First-principles data

Compound, Space group, Theory, Result
trigonal Ti2C, P-3m1, r²SCAN, "density of states within about 0.2 eV of the Fermi level 0.709 states/eV per atom; mean Fermi velocity 2.688 10⁵ m/s; Drude plasma energy (mean over directions) 3.520 eV; Drude plasma energy (in the basal plane) 3.861 eV; Drude plasma energy (along c) 2.711 eV; resistivity times mean free path, ρλ (mean over directions) 14.02 10⁻¹⁶ Ω m²"
Hf2Nb3Pt, R-3m, PBEsol, density of states within about 0.2 eV of the Fermi level 0.733 states/eV per atom; shear modulus (Hill average) 69.18 GPa; Young's modulus (Hill average) 183.7 GPa; elastic constant C11 261.2 GPa; elastic constant C12 120.2 GPa; elastic constant C13 136.0 GPa
orthorhombic AlV, Cmmm, r²SCAN-L, density of states within about 0.2 eV of the Fermi level 0.606 states/eV per atom; mean Fermi velocity 3.729 10⁵ m/s
MgIn3O, Pm-3m, HSE06, density of states within about 0.2 eV of the Fermi level 0.316 states/eV per atom; elastic constant C11 48.79 GPa; elastic constant C12 49.19 GPa; elastic constant C44 -8.54 GPa